Computed values

Task: estimate the HSE06 result for InSe3 in P1.
Answer: computed layer band gap 1.86 eV

Q: What does HSE06 give for CuCd3Cl8 in C2/m?
A: The computed layer band gap is 2.59 eV.

Task: estimate the HSE06 result for MgGeO3 in P21/m.
Answer: computed layer band gap 5.76 eV

Q: What does HSE06 give for MgGeF₄ in C2?
A: The computed layer band gap is 6.64 eV.

Q: What does HSE06 give for V3TeCl7 in P3m1?
A: The computed layer band gap is 2.23 eV.

Q: What does HSE06 give for Hg2MoO4 in P21/c?
A: The computed layer band gap is 3.90 eV.

Q: What does HSE06 give for CmBr₄ in P1̄?
A: The computed layer band gap is 3.32 eV.

Task: estimate the r2SCAN+rVV10 result for IrSr₃Ba in Pmn2₁.
Answer: computed layer band gap 0.00 eV

Task: estimate the r2SCAN+rVV10 result for TiCo₂Se₃ in P2₁/m.
Answer: computed layer band gap 0.00 eV